Calculated properties

With r2SCAN meta-GGA, we obtain for karrooite (MgTi2O5) (Cmcm) (+1.6% biaxial strain in the (010) plane, other dimensions held) (remark: doubtful) a harmonic mean of the directional hole effective masses of 1.133 m_0. Calculations on Zr3Au2In (P4/mmm) (-1% uniaxial strain along [001]) with r²SCAN-L (remark: doubtful) yield an elastic strain energy of 0.226 meV atom⁻¹. With rev-vdW-DF2+SOC, we obtain for TaSn3S2Se6 (P2/m) a N(E) within ~0.4 eV of E$_F$ of 0.257 states/eV per atom. With r2SCAN meta-GGA, we obtain for layered perovskite strontium pyroniobate (Cmc2$_1$) (uniaxial strain ε = -2.4% along [001]) a maximum first-shell bond length around oxygen of 2.192 Å and a mean transverse strain ε$_{trans}$ of 0.678 %. Calculations on zinc nitride fluoride (I4$_1$/amd) with DFT (PBEsol) yield a calculated band gap of 0.30 eV. As measured, Zn2NF (phase not stated) has a band gap of 2.8 eV. Calculations on B$_8$N$_2$AsP$_3$Sb$_2$ (C2) with DFT (PBEsol) yield a photon energy at which the absorption coefficient reaches 10 μm⁻¹ of 2.607 eV, a reflectance at 589 nm of 35.27 %, a refractive index at a wavelength of 589 nm of 3.925, an Im(ñ) at 589 nm of 0.031, a refractive index at a wavelength of 193 nm of 2.405 and an Im(ñ) at 193 nm of 3.078. Calculations on cubic vanadium(III) nitride (same cell size and shape as TiN) with r2SCAN meta-GGA yield a magnetization M of 0.75 μB/atom. With PET-OMat-S (machine-learned potential), we obtain for MoTi$_3$Ge$_2$ (P$\bar{3}$m1) a Hill shear modulus of 53.42 GPa, an isotropic Young's modulus in the Voigt–Reuss–Hill (VRH) scheme of 143.6 GPa, a single-crystal elastic constant C11 of 236.7 GPa, a single-crystal elastic constant C12 of 147.0 GPa, a single-crystal elastic constant C13 of 65.02 GPa and a single-crystal elastic constant C33 of 358.8 GPa. With v2-sregTM, we obtain for Co$_3$W (Pm$\bar{3}$n) ((111)-layered antiferromagnetic order) a N(E) within ~0.2 eV of E$_F$ of 1.107 states/eV per atom, a degree of spin polarisation around E$_F$ of -3.78 % and a largest single-site spin moment (m$_{max}$) of 0.051 Bohr magnetons. With DFT (PBEsol), we obtain for Mn$_3$SrO$_4$ (Cmmm) a magnetization M of 1.27 μB/atom. With HSE06 hybrid DFT, we obtain for Cd3MgS2Se2 (Cmmm) (+1% uniaxial strain along [010]) a calculated band gap of 0.51 eV. Calculations on AgCu4NiSn2 (Pm) with r2SCAN meta-GGA yield a N(E) within ~0.2 eV of E$_F$ of 0.367 states/eV per atom.